First-principles data

rhombohedral Pb2HfZrO6 (space group R3m)
functional: HSE06@PBE
calculated band gap: 4.50 eV

MnBi2S4 (space group R-3m), sheet, 2 layers
functional: WC
calculated band gap: 0.79 eV

monoclinic Si3GeC2O4 (space group C2), two-dimensional (2D) nanosheet, 1 ML
functional: HSE06@PBE
calculated band gap: 3.52 eV

trigonal La3YO6(11-20) surface (space group P3m1), thickness t = 5.8 Å
functional: r²SCANh
calculated band gap: 3.57 eV

HgZnSeSO8 (space group Pm)
functional: PBE+D3(BJ)
calculated band gap: 1.86 eV

4H-silicon carbide
functional: PW91
calculated band gap: 2.26 eV
experiment: band gap = 3.28 eV (4H, p-type)

ilmenite-type NaNbO3 (space group R-3), (10-11) surface, 17.9 Å film
functional: HSE03
calculated band gap: 5.09 eV
experiment: bulk NaNbO3 (Pbcm): band gap = 3.48 eV

cubic Cs3CoF6 (space group Fm-3m)
functional: DFT-HSE06
remark: not the ground state
calculated band gap: 0.00 eV

Ge (space group Cmcm), (001) surface, 6.6 Å film, hydrogen-capped
functional: HSE06@PBE
remark: doubtful: the k-points may have missed a band edge, or a crossing of bands
calculated band gap: 1.18 eV

tetragonal TaVRu2(110) surface (space group P4/mmm), thickness t = 6.2 Å
functional: DFT-PBE
calculated band gap: 0.00 eV

Ag, (111) film, about 12 Å thick, with Au for the outermost Ag
functional: revPBE
calculated band gap: 0.00 eV

rhombohedral HgZnTe2(11-20) surface (space group R3m), thickness t = 8.9 Å
functional: HSEsol
calculated band gap: 1.78 eV